- substrate-free ZrO<sub>2</sub> film 5 cation layers thick, cut parallel to the (101) plane of the tetragonal P42/nmc crystal, indexed on a 3.6 × 3.6 × 5.2 Å cell, with 4 × (O replaced by 2 F) on each face per 45 Å² cell: r2SCAN+rVV10 (remark: not checked against measurements; it may have no barrier to the lower form; only metastable; the k-mesh can miss a band edge) VBM depth below the mean vacuum level of the two faces 8.25 eV, average electron affinity (EA) of the top and bottom surfaces 3.96 eV, calculated bandgap (counting any surface states) 4.30 eV
- a free-standing (011) film of 4 cation layers cut from monoclinic (P21/c) Hf0.5Zr0.5O2, Hf and Zr in alternate planes, bare: one-shot HSE06 on r2SCAN+rVV10 orbitals and geometries (remark: this method missed its lab check; the k-mesh can miss a band edge) average bulk-referenced IP of the two surfaces 7.08 eV
- substrate-free HfO<sub>2</sub> film with a thickness of 8 cation layers, cut parallel to the (011) plane of the polar Pca21 crystal, polar axis c, at +3% biaxial strain, bare, faces named by its polarization as cut: HSE06 on r2SCAN+rVV10 geometries (remark: not checked against measurements; the film left that phase as it relaxed, and what it became depends on the search; the k-mesh can miss a band edge) ionization potential of the positively poled surface 6.99 eV, VBM depth below the vacuum level of the negative polar face 6.98 eV, E<sub>ea</sub> (positively polarised face) 1.55 eV, electron affinity of the negative polar surface 1.55 eV, calculated bandgap (counting any surface states) 5.43 eV